DFT results

RPBE gives Ga diffusion in bulk fcc Cu (remark: the same calculation in r2SCAN missed its lab check) an energy penalty for substitutional occupancy by Ga relative to its most stable state there of 0.00 eV and a substitutional gallium–copper vacancy pair energy relative to the most stable gallium state there of 0.90 eV.